Computed values

formula, system, method, remark, result
amorphous indium gallium zinc oxide with an atomic ratio of In:Ga:Zn = 2:1:3, "O atom (bonded to 1 In, 1 Ga and 1 Zn at 1.79 to 2.13 Å), quenched sample no. 3, free of defects", r2SCAN, such values missed their lab check; a learned potential made the glass, quadrupole coupling C_Q of ¹⁷O 4.67 MHz; field-gradient asymmetry η 0.71
amorphous In-Ga-O with In:Ga = 1:1, "O atom (bonded to 1 In and 2 Ga; 2.63 Å from the defect) at an O vacancy holding one H (charge +1; as H on metal; the missing O was bonded to 3 In and 1 Ga; nearest metals Ga at 1.9 Å, In at 2.3 Å, In at 2.6 Å, In at 2.7 Å and Ga at 3.6 Å)", HSE06 on r2SCAN geometries, such values missed their lab check; a learned potential made the glass, quadrupole coupling C_Q of ¹⁷O 4.65 MHz
amorphous indium gallium zinc oxide with an atomic ratio of In:Ga:Zn = 1:2:1, "O atom (bonded to 2 Ga and 2 Zn; 3.27 Å from the defect) at an O vacancy (charge 0; the missing O was bonded to 2 Ga and 1 Zn; nearest metals Ga at 1.6 Å, Ga at 1.9 Å, Zn at 2.6 Å, Ga at 3.0 Å and Ga at 3.1 Å)", HSE06 on r2SCAN geometries, such values missed their lab check; a learned potential made the glass, quadrupole coupling C_Q of ¹⁷O -3.05 MHz
amorphous indium gallium zinc oxide with an atomic ratio of In:Ga:Zn = 3:1:2, "O atom (bonded to 1 In, 1 Ga and 2 Zn; 2.90 Å from the defect) at an O vacancy holding two H (charge 0; as two H on metals; the missing O was bonded to 1 In and 2 Zn; nearest metals Zn at 2.0 Å, In at 2.0 Å, Zn at 2.3 Å, In at 3.2 Å and Ga at 3.5 Å)", HSE06 on r2SCAN geometries, "such values missed their lab check; a learned potential made the glass; the sign means little, as η is near 1", quadrupole coupling C_Q of ¹⁷O -1.87 MHz
amorphous In-Zn-O with In:Zn = 5:1, "O atom (bonded to 4 In; 3.19 Å from the defect) at interstitial H (charge +1; as a hydroxyl; nearest metals In at 2.6 Å, In at 2.7 Å, In at 2.8 Å, In at 2.9 Å and In at 3.1 Å)", HSE06 on r2SCAN geometries, such values missed their lab check; a learned potential made the glass, quadrupole coupling C_Q of ¹⁷O 2.38 MHz
amorphous indium gallium zinc oxide with an atomic ratio of In:Ga:Zn = 1:1:2, "O atom (bonded to 2 In and 2 Zn; 3.06 Å from the defect) at interstitial H (charge -1; as H on metal; nearest metals Zn at 1.6 Å, Zn at 1.9 Å, Ga at 2.5 Å, Zn at 2.6 Å and Ga at 3.0 Å)", HSE06 on r2SCAN geometries, "such values missed their lab check; a learned potential made the glass; usually not the lowest form at this charge; the sign means little, as η is near 1", quadrupole coupling C_Q of ¹⁷O -3.36 MHz
a-InGaZnO4 at a low density of 5.53 g/cm³, "O atom (bonded to 2 In, 1 Ga and 1 Zn; 3.23 Å from the defect) at an O vacancy with one H 4.3 Å away (charge +1; as H on metal; the missing O was bonded to 3 Ga and 1 Zn; the metals nearest to the vacant site are Ga at 2.1 Å, Zn at 2.2 Å, Ga at 2.4 Å, Ga at 2.5 Å and Ga at 3.1 Å)", HSE06 on r2SCAN geometries, such values missed their lab check; a learned potential made the glass; the structure isn't a minimum in HSE06, quadrupole coupling C_Q of ¹⁷O 3.72 MHz
Ga2O3 (amorphous), "O atom (bonded to 3 Ga; 3.54 Å from the defect) at interstitial H (charge +1; as a hydroxyl; nearest metals Ga at 2.3 Å, Ga at 2.4 Å, Ga at 2.4 Å, Ga at 2.5 Å and Ga at 2.9 Å)", HSE06 on r2SCAN geometries, such values missed their lab check; a learned potential made the glass, quadrupole coupling C_Q of ¹⁷O 6.64 MHz
amorphous In-Ga-Zn oxide (In:Ga:Zn = 2:3:1), "O atom (bonded to 2 Ga and 2 Zn; 3.90 Å from the defect) at interstitial H (charge -1; as H on metal; nearest metals In at 1.8 Å, Zn at 1.9 Å, Ga at 2.3 Å, In at 2.6 Å and In at 3.5 Å)", HSE06 on r2SCAN geometries, such values missed their lab check; a learned potential made the glass; usually not the lowest form at this charge; includes a lasting rearrangement of the glass, quadrupole coupling C_Q of ¹⁷O 3.45 MHz
amorphous In-Zn-O with In:Zn = 1:3, "O atom (bonded to 2 In and 2 Zn; 3.42 Å from the defect) at an O vacancy (charge +2; the missing O was bonded to 1 In and 3 Zn; nearest metals Zn at 2.1 Å, Zn at 2.1 Å, In at 2.5 Å, Zn at 2.8 Å and In at 3.3 Å)", r2SCAN, such values missed their lab check; a learned potential made the glass, quadrupole coupling C_Q of ¹⁷O 2.74 MHz; field-gradient asymmetry η 0.73
amorphous Ga-Zn-O with Ga:Zn = 1:1, "O atom (neighbours Ga at 1.85 Å (which has 4 O), Ga at 1.94 Å (4 O), Ga at 2.00 Å (5 O), Zn at 2.13 Å (4 O); 3.28 Å from the defect) at an O vacancy (charge +2; the missing O was bonded to 2 Ga and 1 Zn; nearest metals Ga at 2.7 Å, Ga at 3.2 Å, Ga at 3.3 Å, Zn at 3.4 Å and Ga at 3.5 Å)", r2SCAN, "such values missed their lab check; a learned potential made the glass; includes a lasting rearrangement of the glass; the sign means little, as η is near 1", quadrupole coupling C_Q of ¹⁷O 2.08 MHz; field-gradient asymmetry η 0.84
amorphous indium gallium zinc oxide with an atomic ratio of In:Ga:Zn = 5:1:3, "O atom (bonded to 3 In and 1 Ga; to 2 In and 1 Ga without the defect; 3.03 Å from the defect) at interstitial H (charge -1; as H on metal; nearest metals Zn at 1.7 Å, In at 1.9 Å, Zn at 2.5 Å, Ga at 2.9 Å and In at 3.2 Å)", r2SCAN, such values missed their lab check; a learned potential made the glass; usually not the lowest form at this charge, quadrupole coupling C_Q of ¹⁷O 3.92 MHz; field-gradient asymmetry η 0.72
In2O3 (amorphous), "O atom (bonded to 4 In; 3.33 Å from the defect) at an O vacancy (charge 0; the missing O was bonded to 4 In; nearest metals In at 1.7 Å, In at 2.2 Å, In at 2.3 Å, In at 2.6 Å and In at 3.8 Å)", LAK on r2SCAN geometries, such values missed their lab check; a learned potential made the glass; it may ionize in a larger cell; includes a lasting rearrangement of the glass, quadrupole coupling C_Q of ¹⁷O 1.67 MHz
amorphous indium gallium zinc oxide with an atomic ratio of In:Ga:Zn = 2:1:1, "O atom (bonded to 2 In and 1 Ga; 3.89 Å from the defect) at an O vacancy with one H 2.6 Å away (charge -1; as H on metal; the missing O was bonded to 3 In; the metals nearest to the vacant site are In at 1.7 Å, In at 1.8 Å, In at 2.3 Å, In at 3.1 Å and Ga at 3.4 Å)", LAK on r2SCAN geometries, "such values missed their lab check; a learned potential made the glass; it may ionize in a larger cell; metals trap two of the electrons, and in HSE06 such forms are almost never as stable as charge +1", quadrupole coupling C_Q of ¹⁷O 3.29 MHz
amorphous In-Ga-Zn oxide (In:Ga:Zn = 10:1:1), "O atom (bonded to 3 In and 1 Zn; 3.29 Å from the defect) at an O vacancy holding one H (charge -1; as H on metal; the missing O was bonded to 4 In; nearest metals In at 2.0 Å, In at 2.5 Å, In at 2.5 Å, Ga at 2.7 Å and In at 3.2 Å)", LAK on r2SCAN geometries, "such values missed their lab check; a learned potential made the glass; it may ionize in a larger cell; metals trap two of the electrons, and in HSE06 such forms are almost never as stable as charge +1; includes a lasting rearrangement of the glass; the sign means little, as η is near 1", quadrupole coupling C_Q of ¹⁷O 1.88 MHz
amorphous indium gallium zinc oxide with an atomic ratio of In:Ga:Zn = 3:2:1, "O atom (bonded to 1 In and 2 Ga; 3.25 Å from the defect) at an O vacancy (charge 0; the missing O was bonded to 3 In; nearest metals In at 1.7 Å, In at 2.0 Å, In at 2.3 Å, Ga at 3.0 Å and Ga at 3.5 Å)", HSE06 on r2SCAN geometries, such values missed their lab check; a learned potential made the glass, quadrupole coupling C_Q of ¹⁷O 4.85 MHz
amorphous Ga-Zn-O with Ga:Zn = 5:1, "O atom (bonded to 2 Ga and 1 Zn at 1.85 to 1.97 Å), quenched sample no. 5, free of defects", HSE06 on r2SCAN geometries, such values missed their lab check; a learned potential made the glass, quadrupole coupling C_Q of ¹⁷O 5.27 MHz
amorphous In-Zn-O with In:Zn = 2:1, "O atom (bonded to 3 In and 1 Zn; 3.92 Å from the defect) at interstitial H (charge +1; as a hydroxyl; nearest metals Zn at 2.4 Å, In at 2.6 Å, In at 2.7 Å, In at 2.7 Å and Zn at 3.0 Å)", HSE06 on r2SCAN geometries, such values missed their lab check; a learned potential made the glass; includes a lasting rearrangement of the glass, quadrupole coupling C_Q of ¹⁷O 2.21 MHz
amorphous indium gallium zinc oxide with an atomic ratio of In:Ga:Zn = 1:4:1, "O atom (bonded to 2 In, 1 Ga and 1 Zn; 3.59 Å from the defect) at interstitial H (charge -1; as a hydroxyl; nearest metals Zn at 2.4 Å, Ga at 2.5 Å, In at 2.6 Å, Zn at 2.7 Å and Zn at 2.7 Å)", LAK on r2SCAN geometries, "such values missed their lab check; a learned potential made the glass; it may ionize in a larger cell; metals trap two of the electrons, and in HSE06 such forms are almost never as stable as charge +1", quadrupole coupling C_Q of ¹⁷O 2.56 MHz
amorphous In-Zn-O with In:Zn = 1:2, "O atom (bonded to 4 Zn; 2.62 Å from the defect) at an O vacancy holding two H (charge 0; as two H on metals; the missing O was bonded to 1 In and 3 Zn; nearest metals Zn at 1.8 Å, In at 1.8 Å, Zn at 2.2 Å, Zn at 2.7 Å and In at 3.2 Å)", HSE06 on r2SCAN geometries, such values missed their lab check; a learned potential made the glass, quadrupole coupling C_Q of ¹⁷O -1.72 MHz
amorphous In-Ga oxide (In:Ga = 2:1), "O atom (bonded to 1 In and 2 Ga; 3.67 Å from the defect) at interstitial H (charge +1; as a hydroxyl; nearest metals In at 2.5 Å, In at 2.6 Å, In at 2.8 Å, Ga at 2.9 Å and In at 3.0 Å)", LAK on r2SCAN geometries, such values missed their lab check; a learned potential made the glass; includes a lasting rearrangement of the glass, quadrupole coupling C_Q of ¹⁷O 5.45 MHz
amorphous In-Zn oxide (In:Zn = 1:5), "O atom (bonded to 1 In and 3 Zn; to 1 In and 2 Zn without the defect; 3.79 Å from the defect) at an O vacancy (charge +2; the missing O was bonded to 2 In and 2 Zn; nearest metals Zn at 2.3 Å, Zn at 2.4 Å, In at 2.4 Å, In at 2.7 Å and Zn at 2.9 Å)", r2SCAN, such values missed their lab check; a learned potential made the glass, quadrupole coupling C_Q of ¹⁷O 4.46 MHz; field-gradient asymmetry η 0.55
amorphous indium gallium zinc oxide with an atomic ratio of In:Ga:Zn = 1:1:4, "O atom (bonded to 4 Zn; 3.53 Å from the defect) at interstitial H (charge -1; as a hydroxyl; nearest metals Zn at 2.3 Å, Zn at 2.5 Å, Zn at 2.5 Å, Zn at 2.6 Å and Ga at 2.9 Å)", HSE06 on r2SCAN geometries, "such values missed their lab check; a learned potential made the glass; it may ionize in a larger cell; metals trap two of the electrons, and in HSE06 such forms are almost never as stable as charge +1; includes a lasting rearrangement of the glass; the sign means little, as η is near 1", quadrupole coupling C_Q of ¹⁷O 1.93 MHz
amorphous In-Ga-O with In:Ga = 1:5, "O atom (bonded to 3 Ga at 1.84 to 2.02 Å), quenched sample no. 3, free of defects", HSE06 on r2SCAN geometries, such values missed their lab check; a learned potential made the glass, quadrupole coupling C_Q of ¹⁷O 4.04 MHz